Computed values

crystal  symmetry  theory  remark  magnetization M [Bohr magnetons per atom]
Cs3Fe2F9  P63/mmc  r2SCAN+U  the magnetic order is undecided  0.00
perovskite SrIrO3  Pnma  PBEsol  -  0.00